{"compound": "NbB4", "space_group": "Immm", "method": "PET-OMat-S (machine-learned potential)", "formation enthalpy [eV/atom]": -0.04}
{"compound": "ScMoC2", "space_group": "P63/mmc", "method": "HSE06", "D(E) averaged from about 0.2 eV below to about 0.2 eV above E_F [states/eV per atom]": 0.537}
{"compound": "Li5AlO4 (pentalithium aluminate)", "space_group": "P2/m", "method": "PBEsol", "total (electronic + ionic) dielectric constant": 11.8}
{"compound": "Au4In2Sn3BiSb2", "space_group": "I-42m", "method": "r2SCAN+SOC", "mean atomic volume [Å3/atom]": 25.7}
{"compound": "BaZnGe", "space_group": "P6_3/mmc", "system": "at the lattice parameters of CaZnGe", "method": "r²SCAN", "remark": "without LO-TO splitting", "highest phonon wavenumber at q = 0 (without LO–TO splitting) [cm-1]": 251}
{"compound": "Sn2TiS2Se4", "space_group": "P-3m1", "system": "biaxial ε_∥ = +3%, (0001) plane", "method": "r2SCAN+D3(BJ)", "relative change in the (0001) interplanar spacing [%]": -2.202}
{"compound": "ordered PbS0.6Se0.4", "space_group": "R-3m", "method": "PBEsol0", "mean atomic volume [Å3/atom]": 26.7}
{"compound": "In3Ga3As2Sb4", "space_group": "Pmm2", "method": "r²SCAN", "remark": "without LO-TO splitting", "highest phonon wavenumber at q = 0 (without LO–TO splitting) [cm-1]": 230}
{"compound": "Ba3La3YO9", "space_group": "R3", "method": "r2SCAN+D3(BJ)", "remark": "doubtful: it includes the strain energy of another functional's geometry", "formation enthalpy [eV/atom]": -3.36}
{"compound": "LiHg2TlTe2Se2", "space_group": "C2", "method": "PBEsol", "formation enthalpy [eV/atom]": -0.33}
{"compound": "Ga3Al2N4Sb", "space_group": "Cm", "method": "PBEsol", "D(E) averaged from about 0.2 eV below to about 0.2 eV above E_F [states/eV per atom]": 0.170}
{"compound": "La2Ni4AsPN2", "space_group": "Amm2", "method": "r2SCAN+rVV10", "calculated energy band gap [eV]": 0.00}
{"compound": "MgCu3B", "space_group": "Pm-3m", "method": "PBEsol", "incompressibility [GPa]": 127}
{"compound": "BiSbTe2S", "space_group": "P2/m", "method": "rVV10", "incompressibility [GPa]": 34}
{"compound": "Ni6CoSb", "space_group": "P-6m2", "method": "SevenNet-l3i5 (machine-learned potential)", "VRH shear modulus G [GPa]": 63.78, "aggregate Young's modulus Y (VRH) [GPa]": 172.9, "elastic constant C11 [GPa]": 290.0, "elastic constant C12 [GPa]": 162.1, "elastic constant C13 [GPa]": 141.6, "elastic constant C33 [GPa]": 322.7}
{"compound": "Zr2HfN", "space_group": "P6_3/mmc", "method": "PBEsol", "calculated energy band gap [eV]": 0.00}
{"compound": "MgYPdCu", "space_group": "F-43m", "method": "r²SCAN", "calculated density [g/cm3]": 6.309, "mean NN distance [Å]": 2.893, "lattice parameter a [Å]": 6.680, "average distance from the Cu site to its 8 nearest neighbors [Å]": 2.893}
{"compound": "ScTiV2P2", "space_group": "I4mm", "system": "on the lattice of ScZrV2P2", "method": "PBEsol+DMFT", "largest lasting magnetic moment of any d shell in the paramagnetic regime [Bohr magnetons]": 0.155, "maximum instantaneous local moment of a d shell [Bohr magnetons]": 1.822, "quasiparticle mass renormalisation": 1.211}
{"compound": "AgAlS2 (silver aluminium sulfide)", "space_group": "R-3m", "method": "r2SCAN+D4", "remark": "without LO-TO splitting", "highest phonon wavenumber at q = 0 (without LO–TO splitting) [cm-1]": 470}
{"compound": "Li3Sb", "space_group": "Fm-3m", "system": "+1% biaxial strain in the (001) plane", "method": "GW (G0W0@PBE)", "calculated energy band gap [eV]": 1.33, "measured": "unstrained Li3Sb (β, Fm-3m): band gap 1.25 eV"}
{"compound": "ordered ZnSe0.2Te0.8", "space_group": "I-4", "method": "Stillinger-Weber (force field)", "minimum optical phonon frequency ω_min at the Γ point (imaginary modes negative) [cm-1]": 82.65}
{"compound": "BaCa2O3", "space_group": "Immm", "method": "AM05", "remark": "without LO-TO splitting", "highest phonon wavenumber at q = 0 (without LO–TO splitting) [cm-1]": 391}
{"compound": "MgZnO2", "space_group": "I41/amd", "system": "at 2.5 GPa", "method": "PBEsol", "minimum optical phonon frequency ω_min at the Γ point (imaginary modes negative) [cm-1]": 159.3, "orientation-averaged phonon thermal conductivity at 300 K [W m-1 K-1]": 16.43, "lattice thermal conductivity κ_⊥ (normal to c) at 300 K [W m-1 K-1]": 16.97, "c-axis component of the lattice thermal conductivity tensor at 300 K [W m-1 K-1]": 15.34, "orientation-averaged phonon thermal conductivity at 300 K for isotopically pure material [W m-1 K-1]": 16.65}
{"compound": "LuTa2Ge2", "space_group": "I4/mmm", "method": "PBEsol", "free-carrier plasma energy averaged over all directions [eV]": 4.315, "intraband plasma energy for polarisation parallel to the basal plane [eV]": 4.858, "Drude ħω_p (c-axis component) [eV]": 2.944, "orientationally averaged ρλ figure of merit [10⁻¹⁶ Ω m²]": 18.76, "basal-plane ρλ [10⁻¹⁶ Ω m²]": 15.59, "(ρλ)_c [10⁻¹⁶ Ω m²]": 31.65}
{"compound": "Sc2Cd", "space_group": "Cmcm", "method": "r2SCAN+SOC", "D(E) averaged from about 0.2 eV below to about 0.2 eV above E_F [states/eV per atom]": 1.089}
{"compound": "MoHgInF6", "space_group": "P312", "method": "HSE06", "mean NN distance [Å]": 2.151, "lattice parameter a [Å]": 6.978}
{"compound": "BeCN2", "space_group": "I-4m2", "method": "optB86b-vdW", "calculated lowest direct bandgap [eV]": 4.012}
{"compound": "Ga7N2P2As3", "space_group": "R3m", "system": "-0.75% biaxial strain in the (0001) plane", "method": "PET-OMat-S (machine-learned potential)", "mean atomic volume [Å3/atom]": 19.2}
{"compound": "ZrTaRu2", "space_group": "P4/mmm", "method": "PBEsol+DMFT", "largest lasting magnetic moment of any d shell in the paramagnetic regime [Bohr magnetons]": 0.118, "maximum instantaneous local moment of a d shell [Bohr magnetons]": 1.490, "quasiparticle mass renormalisation": 1.113}
{"compound": "Hf2NiGa", "space_group": "P4/mmm", "method": "LDA", "mean atomic volume [Å3/atom]": 16.0}
{"compound": "hawleyite (cadmium sulphide)", "method": "PBEsol+D3(BJ)", "Δn (n_e − n_o)": 0.000, "measured": "CdS (P63mc): size of the birefringence 0.03 (single crystal)"}
{"compound": "LiAg3", "space_group": "Pm-3m", "system": "on the lattice of PtAg3", "method": "rev-vdW-DF2", "remark": "doubtful", "D(E) averaged from about 0.2 eV below to about 0.2 eV above E_F [states/eV per atom]": 0.337, "Fermi velocity averaged over the Fermi surface [10⁵ m/s]": 9.639}